Computed values

r²SCAN run on Ba₂Pd₄Bi₃As [I4mm] (remark: doubtful: the cell and its end members may not have kept one structure) finished: alloy formation enthalpy from the P4/mmm parent compounds BaPd₂As₂ and BaPd₂Bi₂ = 17.99 meV atom⁻¹
TPSS run on BaPd₂BiAs [P4mm] (remark: doubtful: it includes the strain energy of another functional's geometry) finished: alloy formation enthalpy from the P4/mmm parent compounds BaPd₂As₂ and BaPd₂Bi₂ = -3.694 meV atom⁻¹